We ran r2SCAN+rVV10 on the reaction H2O(g) → OH* + H* (dissociative adsorption; OH goes to the Ga atom and H to the N atom) at two top atoms that face each other across a trough (bare Ga and bare N) on clean GaN(10-10) surface (1.32 nm² surface cell) (remark: not checked against measurements) and found that its reaction energy ΔE, separated reactants → product is -2.14 eV.
We ran r²SCAN on an In atom (bonded to 5 O; 3.72 Å from the defect) at an O vacancy holding one H (charge -1; as H on metal; the missing O was bonded to 2 In and 1 Ga; nearest metals Ga at 1.6 Å, In at 1.7 Å, In at 2.4 Å, Zn at 3.3 Å and Zn at 3.7 Å) in amorphous In-Ga-Zn oxide (In:Ga:Zn = 5:1:6) (remark: not checked against measurements; a learned potential made the glass; it may ionize in a larger cell; metals trap two of the electrons, and in HSE06 such forms are almost never as stable as charge +1; without the cell's charged background, about 0.2 eV higher per unit of positive charge; with the core hole its sign may differ) and found that its In 1s XPS binding energy shift (initial-state approximation) referenced to the mean of all In sites in the defect-free film is 0.12 eV and its initial-state In 1s core-level binding energy shift relative to the same atom in the defect-free structure is 0.04 eV.
When Ba/Nb co-doped tetragonal HfO2 (P42/nmc) with 6.25% Ba and 12.5% Nb on the cation sites (stress-free, Hf26Nb4Ba2O64 SQS supercell, one configuration) is calculated with r2SCAN+rVV10 (remark: not checked against measurements; the tetragonal cell is distorted, and is tetragonal only on average), the smallest of the three pseudocubic lattice parameters is 5.094 Å, the intermediate pseudocubic lattice constant is 5.122 Å and the largest pseudocubic lattice parameter is 5.323 Å.
When O-doped AlP (F-43m, 7.6×10²⁰ cm⁻³, 3.12% of P sites substituted) (periodically repeated neutral impurity with 3m point symmetry, at the pure host's r2SCAN lattice constants, SOC not included) is calculated with TASK on r2SCAN geometries (remark: not checked against measurements; other states lie between the host-like edges), the calculated E_LUMO − E_HOMO of the doped cell over the sampled k-points is 0.768 eV.
When a free-standing (100) film of 6 cation layers cut from β (C2/m) Ga2O3 (indexed on a 12.2 × 3.0 × 5.8 Å cell, 2×1 cell, bare, doped with 2 Mg for Ga and 1 O vacancy per 35 Å² cell, dopants in the second cation layer) is calculated with r2SCAN+rVV10 (remark: not checked against measurements), the average bond-vector distortion on doping, cation layer 1 counted from the dopant side is 0.14 Å, the average bond-vector distortion on doping, cation layer 2 counted from the dopant side is 0.64 Å, the average bond-vector distortion on doping, cation layer 3 counted from the dopant side is 0.06 Å, the average bond-vector distortion on doping, cation layer 4 counted from the dopant side is 0.01 Å, the average bond-vector distortion on doping, cation layer 5 counted from the dopant side is 0.00 Å and the average bond-vector distortion on doping, cation layer 6 counted from the dopant side is 0.00 Å.
We ran r2SCAN+rVV10 on the ligand transfer F* + TiCl4 → Cl* + TiFCl3, which hands Cl to a top Zr atom (originally bonded to 5 F and 3 O; already with 2 Cl in place of as many F) on m-ZrO2(-111) fluorinated to 18.0 F per nm² (1.33 nm² surface cell) (remark: other bonds change too; the saddle covers only part of the step; the starting surface has a lower form; the surface is metastable, as it has a lower form) and found that its ZPE correction to the transition-state energy (vs. separated reactants) is 0.02 eV.
When the removal of one surface atom as H2O(g) on tetragonal SrTiO3(001) in a reconstructed, hydroxylated SrO-terminated form with OH shared between two Sr and lattice OH, after adsorption of 0.8 HCl nm⁻² (1.21 nm² surface cell) is calculated with rev-vdW-DF2//r2SCAN+rVV10 (remark: not checked against measurements; a rebuilt layer, which a real surface needn't reach; an upper bound), the ΔE_removal at the most favorable site found, with any ligands drawn from the surface is 0.88 eV.
When vacancy-mediated migration of rhenium in niobium disilicide in P6_222 (substitutional on the Nb site, paired with V_Nb) is calculated with PBEsol on r2SCAN geometries (remark: not checked against measurements; activation energies built on it missed their lab check), the E_m along [001] is 5.30 eV, the upper limit on the migration energy for diffusion in all three dimensions is 5.43 eV and the energy of the highest solute–vacancy exchange transition state above the lowest-energy solute–vacancy pair is 5.30 eV.
When the point defect Ga_Si in pentatitanium trisilicide in P6_3/mcm is calculated with r²SCAN, the local magnetic moment on Ga is 0 Bohr magnetons, the V_rel is 2.7 Å^3, the minimum Ga-Ti distance is 2.59 Å and the minimum Ga-Si distance is 3.00 Å.
When interfacial diffusion of Ga at the Ru(0001)/TiN(111) coincidence interface with Ti-terminated TiN (16:13 coincidence cell, rotation angle 13.9°, TiN strained by 0.3% and 0.3%) is calculated with r²SCAN (remark: this method missed its lab check; an idealized interface), the E_seg relative to the most stable bulk Ru site (negative = bound) is -0.53 eV.
We ran DD-PBE0 on HSE06 geometries on the point defect Pd_Mg in rock-salt magnesium oxide (charge +1, spin 1/2, about D4h symmetry, nucleus: Mg with 6 O at 2.07 to 2.15 Å, 3.01 Å from the atom with the most spin, mean of 8 alike) and found that its magnesium-25 quadrupole coupling constant eQV_zz/h is 1.87 MHz and its net unpaired spin inside the atomic Voronoi polyhedron is -0.002 electrons.
We ran r2SCAN+rVV10 on single Hf atom on freestanding 1T-TiS2 monolayer with one S vacancy in the top S layer (adsorbed from above, 47-atom sheet supercell) and found that its WF, atom side is 4.94 eV.